Q: What does DD-RSH-CAM give for Li at the In position (Li_In) in cubic Al3InAs4 (space group #215) (ordered alloy)?
A: The minimum Li–As interatomic distance in charge state 0 is 2.44 Å, the displacement of Li from the lattice site in charge state 0 is 0.05 Å, the minimum Li–As interatomic distance in charge state -1 is 2.43 Å and the displacement of Li from the lattice site in charge state -1 is 0.04 Å.